DFT results

Ni4PdPt3 [I4/mmm, no. 139]; r2SCAN; total magnetic moment per atom 0.6 μ_B/atom
CaZrO3 [Cmcm, no. 63]; HISS+SOC; hole effective mass (harmonic mean over directions) 0.941 m_0; G_Hill 72.27 GPa; polycrystalline Young's modulus (Hill) 187.2 GPa; Hill-averaged Poisson ratio 0.295; isotropic aggregate VP 7.232 km/s; transverse elastic wave velocity in the polycrystal 3.898 km/s; vs measured: CaZrO3 (Pnma): Young's modulus 180 GPa (ceramic)
ordered HfZn0.5Cd0.5 [P4/mmm, no. 123]; r2SCAN; 300 K lattice-scattering resistivity in the basal plane 24.36 uOhm cm; c-axis resistivity due to electron-phonon scattering at 300 K 35.66 uOhm cm; electron-phonon coupling constant λ 0.479; electron mean free path at 300 K 5.120 nm
Mg4Zn2S4TeSe [Cm, no. 8]; PBEsol (remark: without LO-TO splitting); highest-frequency Γ mode without LO–TO splitting 349 cm^-1
NiSi2 [Fm-3m]; r2SCAN; electron-phonon coupling constant λ 0.276; electron mean free path at 300 K 13.91 nm
NiPtAl2 [I-4m2], on the lattice of NiCuAl2; r²SCAN+rVV10; theoretical band-gap energy 0.0 eV
RuAl2 [Fddd]; HSE06; theoretical Eg (direct) 1.761 eV
SrCaAuP [F-43m, no. 216]; LDA; conduction-band effective mass 0.12 m_0